Q: What does DD-PBE0 give for the peroxide state of self-trapped holes (charge +2) in amorphous In-Zn oxide with cation ratio In:Zn = 1:1 (on atoms within a few Å of an O site at the top of the valence band, originally bonded to Zn at 1.95 Å, Zn at 1.97 Å, Zn at 2.00 Å, In at 2.23 Å, Fermi level at the conduction band minimum, against the perfect film) (remark: a learned potential made the glass; not checked against measurements, and a related check on crystals missed; one site in one model)?
A: The formation energy (charge +2) is 3.43 eV.

Q: What does LAK on r2SCAN geometries give for a Zn atom (bonded to 4 O at 1.94 to 2.08 Å) in amorphous Ga-Zn oxide (Ga:Zn = 1:5) (defect-free, quenched sample 2) (remark: such values missed their lab check; a learned potential made the glass)?
A: The quadrupole coupling C_Q of ⁶⁷Zn is 23.2 MHz.

Q: What does scalar-relativistic r2SCAN give for an isolated pair of neutral K and Nb atoms (lowest electronic state found, the interaction energy over the bare nuclei's repulsion) (remark: not checked against measurements)?
A: The screening function (2 Å apart) is 0.000420, the screening function (2.2 Å apart) is 0.000149, the screening function (2.4 Å apart) is -3.92e-06 and the screening function (2.6 Å apart) is -9.49e-05.

Q: What does HSE06 give for interstitial Pt in β-Si3N4 (P63/m) (charge +1, spin 1/2, about Ci symmetry, nucleus: Pt with 6 N at 2.40 to 2.67 Å, part of the defect and with the most spin)?
A: The net spin on the atom (in its Voronoi cell) is 0.704 electrons, the net s spin on the atom (in its PAW sphere) is -0.007 electrons, the net p spin on the atom (in its PAW sphere) is 0.001 electrons and the net d spin on the atom (in its PAW sphere) is 0.712 electrons.

Q: What does r2SCAN+rVV10 give for initially clean Cu(100) after adsorption of 11.8 I atoms per nm² (surface unit cell of 1.01 nm²) (remark: a rebuilt layer, which a real surface needn't reach)?
A: The mean Bader charge before the modification (lifted surface Cu bonded to 3 I of the added atoms) is -0.02 e, the mean Bader charge after the modification (lifted surface Cu bonded to 3 I of the added atoms) is 0.38 e, the mean length of the intact back bonds to Cu before the modification (lifted surface Cu bonded to 3 I of the added atoms) is 2.516 Å and the mean length of the intact back bonds to Cu after the modification (lifted surface Cu bonded to 3 I of the added atoms) is 2.432 Å.

Q: What does ωB97M-V/SMD//B3LYP-D4 give for the first transition state in the aqueous cleavage of the Si-O bond of Si(OSiH3)2F-OSiH3 (a cluster model of SiO2) by HF with H3PO4 (3 further explicit waters, etchant at 1 mol/L, its parts already together, associative path; at this point: Si-F forms and H transfer)?
A: The Si-O Wiberg bond order (bond to the leaving group) is 0.74, the intrinsic atomic orbital charge on the central Si is 1.96 e, the intrinsic atomic orbital charge on the leaving O is -1.01 e and the Si-F Wiberg bond order (forming bond) is 0.17.

Q: What does ωB97M-V//ωB97X-D3(BJ) give for the electron-induced cleavage of a free Ir(CO)(PH₃) molecule into neutral Ir(PH₃), the CO⁺ fragment ion and 2 outgoing electrons (remark: not checked against measurements)?
A: The thermochemical threshold energy at 0 K is 16.52 eV.

Task: estimate the r2SCAN-D4//ωB97X-D3(BJ) result for gas-phase RhH homolysis to Rh and H (remark: not checked against measurements; a ground state's spin is unsure; an atom's spin-orbit lowering may be too small).
Answer: bond dissociation energy at 0 K 2.94 eV